Q: What does PBE give for TiW (space group Cmmm) (+2.4% uniaxial strain along [001])?
A: The electronic density of states near the Fermi level (within about 0.2 eV) is 1.456 states/eV per atom, the Fermi-surface average of v$_F$ is 3.852 10⁵ m/s, the strain energy E$_s$ is 5.141 meV/atom and the applied uniaxial stress (σ > 0 for tension) is 4.639 GPa.

Q: What does PBE give for ZrTaTe4 (space group P-3m1)?
A: The electronic density of states near the Fermi level (within about 0.2 eV) is 0.549 states/eV per atom.

Task: estimate the PBEsol result for orthorhombic Co$_5$FeMnPt (space group Pmmm).
Answer: electronic density of states near the Fermi level (within about 0.2 eV) 1.470 states/eV per atom, spin polarization near E$_F$ -6.85 % and largest single-site spin moment (m$_{max}$) 2.539 μB

Q: What does PBE give for hexagonal OP$_2$V$_4$ (space group P$\bar{6}$m2)?
A: The electronic density of states near the Fermi level (within about 0.2 eV) is 1.163 states/eV per atom.

Task: estimate the PBE result for orthorhombic Al$_4$Cu$_2$NiPt (space group Pmmm).
Answer: electronic density of states near the Fermi level (within about 0.2 eV) 0.237 states/eV per atom

Task: estimate the PBEsol result for a sheet of TiSe2 (on the lattice of TaSe2).
Answer: electronic density of states near the Fermi level (within about 0.2 eV) 0.322 states/eV per atom

Task: estimate the PBE result for tetragonal Al$_3$CuNi$_2$ (space group P4mm) (uniaxially strained by +2.4% along [001], zero transverse strain).
Answer: electronic density of states near the Fermi level (within about 0.2 eV) 0.351 states/eV per atom

Q: What does PBE give for monoclinic CoPdSi$_2$ (space group P2$_1$) ((001) biaxial strain, ε = +2%)?
A: The electronic density of states near the Fermi level (within about 0.2 eV) is 0.425 states/eV per atom.

Q: What does PW91 give for trigonal AgAuCu$_2$ (space group P3m1) ((10$\bar{1}$0) biaxial strain, ε = +2.4%)?
A: The electronic density of states near the Fermi level (within about 0.2 eV) is 0.298 states/eV per atom and the Fermi-surface average of v$_F$ is 11.18 10⁵ m/s.

Task: estimate the LDA result for rhombohedral ClNbSb (space group R3m).
Answer: electronic density of states near the Fermi level (within about 0.2 eV) 0.516 states/eV per atom and Fermi-surface average of v$_F$ 4.285 10⁵ m/s

Task: estimate the r²SCAN result for cubic H$_3$Y (space group Fm$\bar{3}$m).
Answer: electronic density of states near the Fermi level (within about 0.2 eV) 0.058 states/eV per atom

As measured, Co2GaMn (Fm-3m) has an ordered moment of 3 μB (L21, for Mn).
Q: What does LAK give for Heusler Co$_2$GaMn (space group Fm$\bar{3}$m)?
A: The electronic density of states near the Fermi level (within about 0.2 eV) is 0.847 states/eV per atom, the Fermi-surface average of v$_F$ is 2.942 10⁵ m/s, the spin polarization near E$_F$ is -45.34 % and the largest single-site spin moment (m$_{max}$) is 3.153 μB.

Q: What does PBE+U give for rhombohedral FeMnO$_3$ (space group R3c) (under 3 GPa)?
A: The electronic density of states near the Fermi level (within about 0.2 eV) is 0.383 states/eV per atom, the spin polarization near E$_F$ is -27.58 % and the largest single-site spin moment (m$_{max}$) is 4.173 μB.

Q: What does PBEsol give for CuNi3In2 (space group P-6m2) (+1% biaxial strain in the (0001) plane, other dimensions held) (remark: doubtful)?
A: The electronic density of states near the Fermi level (within about 0.2 eV) is 0.490 states/eV per atom and the average of the two in-plane principal stresses (tension taken as positive) is 2.914 GPa.

Task: estimate the PBE result for Mn3Co3GaGe (space group P4mm) (+2% uniaxial strain along [001]).
Answer: electronic density of states near the Fermi level (within about 0.2 eV) 0.864 states/eV per atom, spin polarization near E$_F$ 3.22 % and largest single-site spin moment (m$_{max}$) 2.157 μB

Task: estimate the PBEsol result for Ni3In2PBr (space group R3m) (-2% biaxial strain in the (0001) plane).
Answer: electronic density of states near the Fermi level (within about 0.2 eV) 0.467 states/eV per atom, strain energy E$_s$ 6.857 meV/atom and average of the two in-plane principal stresses (tension taken as positive) -3.339 GPa